According to HSE06 hybrid DFT, KLa(SO₄)₂·H₂O [P3₂21] has a theoretical least direct gap of 7.66 eV and a theoretical band gap with spin-orbit coupling of 7.58 eV.
At the HSE06 hybrid DFT level, C₁₇H₁₃N₃O₂S [P-1] shows a theoretical least direct gap of 3.44 eV and a theoretical band gap with spin-orbit coupling of 3.28 eV.
At the r2SCAN+rVV10 level, C₈H₁₄O₄ [P2₁/c] shows a theoretical least direct gap of 5.67 eV.
At the HSE06 hybrid DFT level, Eu1 Hf1 O7 Si2 [C2] shows a theoretical least direct gap of 2.72 eV and a theoretical band gap with spin-orbit coupling of 2.46 eV.